Computed values

When the Si_In–Zn_In pair in bixbyite diindium trioxide (charge +1, spin 1/2, on the In site with 6 O at a mean 2.19 Å and the In site with 6 O at a mean 2.19 Å, about C1 symmetry, nucleus: In with 6 O at 2.12 to 2.33 Å, 2.12 Å from the atom with the most spin) is calculated with r2SCAN on HSE06 geometries (remark: a lower, rearranged state exists), the NQCC of ¹¹⁵In is -85.0 MHz and the net spin within the atom's Voronoi cell is -0.008 electrons.